Computed values

- ordered Ga₀.₃₇₅Al₀.₆₂₅As (Cm), +0.75% [001] uniaxial strain: r²SCAN a-axis lattice constant 13.91 angstrom, length of lattice vector b 8.007 angstrom, c-axis lattice parameter 7.000 angstrom, calculated density 4.272 g/cm3, mean nearest-neighbor separation 2.457 angstrom, shortest Al nearest-neighbour distance 2.453 angstrom
- Ti₅WCo₄ (P4/mmm), pressurized to 2.5 GPa: r²SCAN a-axis lattice constant 3.018 angstrom, c-axis lattice parameter 14.66 angstrom, calculated density 8.191 g/cm3, mean nearest-neighbor separation 2.571 angstrom, shortest Ti nearest-neighbour distance 2.530 angstrom, maximum first-shell bond length around titanium 3.210 angstrom
- CdBiAsO₅ (P1̄), ε_biax = -3% in the (001) plane: r²SCAN a-axis lattice constant 5.328 angstrom, length of lattice vector b 6.782 angstrom, c-axis lattice parameter 7.104 angstrom, calculated density 7.066 g/cm3, mean nearest-neighbor separation 1.875 angstrom, shortest O nearest-neighbour distance 1.693 angstrom
- SrMoPO2 (P4/mmm), at 4 GPa: r²SCAN a-axis lattice constant 4.005 angstrom, c-axis lattice parameter 4.759 angstrom, calculated density 5.364 g/cm3, mean nearest-neighbor separation 2.244 angstrom, shortest Sr nearest-neighbour distance 2.832 angstrom, maximum first-shell bond length around strontium 3.110 angstrom
- ordered W₀.₅Mo₀.₅S₂ (Cm): r2SCAN+D3(BJ) a-axis lattice constant 12.46 angstrom, length of lattice vector b 3.172 angstrom, c-axis lattice parameter 5.495 angstrom, calculated density 6.309 g/cm3, mean nearest-neighbor separation 2.400 angstrom, cell angle beta (conventional cell) 98.46 deg
- CaYAg₂Ga₄ (Amm2), -1.5% [100] uniaxial strain: r²SCAN a-axis lattice constant 6.533 angstrom, length of lattice vector b 4.576 angstrom, c-axis lattice parameter 10.40 angstrom, calculated density 6.660 g/cm3, mean nearest-neighbor separation 2.720 angstrom, shortest Y nearest-neighbour distance 3.033 angstrom
- Fe3GaGe2 (P6/mmm): PBEsol a-axis lattice constant 4.942 angstrom, c-axis lattice parameter 3.939 angstrom, calculated density 7.625 g/cm3, mean nearest-neighbor separation 2.438 angstrom
- iron phosphate (C2): PBEsol a-axis lattice constant 7.325 angstrom, length of lattice vector b 7.682 angstrom, c-axis lattice parameter 5.181 angstrom, calculated density 2.425 g/cm3, mean nearest-neighbor separation 1.593 angstrom, cell angle beta (conventional cell) 134.9 deg [observed: FePO4 (α, P3121): density 3.05 g/cm³]
- In₂Al₅GaTe₄S₄ (Cm), ε_biax = +1.2% in the (100) plane: HSE06+D3 a-axis lattice constant 34.10 angstrom, length of lattice vector b 3.918 angstrom, c-axis lattice parameter 6.784 angstrom, calculated density 4.011 g/cm3, mean nearest-neighbor separation 2.525 angstrom, shortest Ga nearest-neighbour distance 2.460 angstrom
- Hg₂PbBi₅ (Cm), ε_biax = +0.8% in the (010) plane: PBEsol a-axis lattice constant 9.789 angstrom, length of lattice vector b 8.778 angstrom, c-axis lattice parameter 6.962 angstrom, calculated density 11.71 g/cm3, mean nearest-neighbor separation 3.120 angstrom, shortest Hg nearest-neighbour distance 3.044 angstrom
- GaAl2Sb3 (P3m1): r²SCAN a-axis lattice constant 4.363 angstrom, c-axis lattice parameter 21.35 angstrom, calculated density 4.615 g/cm3, mean nearest-neighbor separation 2.667 angstrom
- PbSiAs₂ (P3m1): PBEsol a-axis lattice constant 4.367 angstrom, c-axis lattice parameter 6.489 angstrom, calculated density 5.968 g/cm3, mean nearest-neighbor separation 2.524 angstrom